Computed values

[HSE06 band edges on the r²SCAN+rVV10 line-up] a shorted capacitor of polar (Pca21) Hf0.5Zr0.5O2 (001) between W(110) electrodes, 8 cation planes thick, ordered alloy, bcc W strained to fit the film, abrupt single-domain model, polarization counted from cubic fluorite, with Sc in place of all the outermost cations and 1/2 O removed for each outermost cation at its top interface, polarized toward the top interface (remark: this method missed its lab check; the film became distorted at an interface): electron barrier (interface that the polarization points away from) = 1.82 eV, electron barrier (interface that the polarization points toward) = 1.21 eV, hole barrier (interface that the polarization points away from) = 3.93 eV, hole barrier (interface that the polarization points toward) = 4.54 eV
[TASK on r²SCAN+rVV10 geometries] ferroelectric Pca2_1 Hf0.5Zr0.5O2(001) film sandwiched between Mo(110) electrodes under short-circuit conditions, 8-cation-layer ordered-alloy film, bcc-Mo electrodes strained to the film lattice, monodomain, sharp interfaces, P relative to cubic fluorite, topmost cation layer fully substituted with Sc, 1/2 O vacancies at the top interface per cation in that layer, P pointing away from the top electrode (remark: the same calculation in HSE06 missed its lab check): electron barrier (interface that the polarization points away from) = 2.89 eV, electron barrier (interface that the polarization points toward) = 1.81 eV, hole barrier (interface that the polarization points away from) = 2.42 eV, hole barrier (interface that the polarization points toward) = 3.50 eV